Simulation summary

- rhombohedral LaAlO3 in R-3c, Mg on Al's site next to N on O's site, in its lowest form at each charge: DD-r2SCAN (remark: rough, as the host's stress is far from linear; not checked against measurements) pressure coefficient of the transition level's height above the valence band (+3/+2) -4 meV/GPa, pressure coefficient of the transition level's depth below the conduction band (+3/+2) -4 meV/GPa